Calculated properties

## tetragonal P4mm BaTiO3 (001) grown on a SrO-terminated SrRuO3(001) bottom electrode and capped with a Pd(001) top electrode, in short circuit, thickness 17 cation planes, TiO2 ending, SrRuO3 (cubic perovskite) and Pd (fcc) strained to fit the film, abrupt monodomain, downward polarization, plane 1 at the top interface
r²SCAN+rVV10 results
remark: not checked against measurements
out-of-plane polar cation-anion offset in cation plane 1: 0.09 Å
out-of-plane polar cation-anion offset in cation plane 2: 0.09 Å
out-of-plane polar cation-anion offset in cation plane 3: 0.13 Å
out-of-plane polar cation-anion offset in cation plane 4: 0.11 Å
out-of-plane polar cation-anion offset in cation plane 5: 0.13 Å
out-of-plane polar cation-anion offset in cation plane 6: 0.11 Å

## a shorted capacitor of polar (Pca21) Hf0.5Zr0.5O2 (111) between Ru(0001) electrodes, 6 cation planes thick, ordered alloy, hcp Ru strained to fit the film, abrupt single-domain model, polarization counted from cubic fluorite, with Zn in place of all the outermost cations and 1 O removed for each outermost cation at its top interface, polarized toward the top interface, planes counted from the interface that the polarization points away from
r²SCAN+rVV10 results
remark: not checked against measurements
out-of-plane polar cation-anion offset in cation plane 1: 0.19 Å
out-of-plane polar cation-anion offset in cation plane 2: 0.21 Å
out-of-plane polar cation-anion offset in cation plane 3: 0.21 Å
out-of-plane polar cation-anion offset in cation plane 4: 0.21 Å
out-of-plane polar cation-anion offset in cation plane 5: 0.20 Å

## a shorted capacitor of wurtzite Al0.67Sc0.33N (0001) between Mo(110) electrodes, 8 cation planes thick, ordered alloy with zigzag chains of the rarer cation, bcc Mo strained to fit the film, abrupt single-domain model, with 1/3 N added for each outermost cation at its top interface, polarized toward the top interface, planes counted from the interface that the polarization points away from
r²SCAN+rVV10 results
remark: not checked against measurements
out-of-plane polar cation-anion offset in cation plane 1: 0.55 Å
out-of-plane polar cation-anion offset in cation plane 2: 0.52 Å
out-of-plane polar cation-anion offset in cation plane 3: 0.52 Å
out-of-plane polar cation-anion offset in cation plane 4: 0.52 Å
out-of-plane polar cation-anion offset in cation plane 5: 0.52 Å
out-of-plane polar cation-anion offset in cation plane 6: 0.52 Å

## shorted capacitor of (0001)-oriented wurtzite-type GaN with (001)-oriented, VO2-terminated SrVO3 electrodes, 8 cation planes thick, cubic perovskite SrVO3 strained to fit the film, abrupt single-domain model, planes counted from the interface that the polarization points away from
r²SCAN+rVV10 results
remark: not checked against measurements; an electrode reconstructed
out-of-plane polar cation-anion offset in cation plane 1: 0.61 Å
out-of-plane polar cation-anion offset in cation plane 2: 0.61 Å
out-of-plane polar cation-anion offset in cation plane 3: 0.61 Å
out-of-plane polar cation-anion offset in cation plane 4: 0.61 Å
out-of-plane polar cation-anion offset in cation plane 5: 0.61 Å
out-of-plane polar cation-anion offset in cation plane 6: 0.61 Å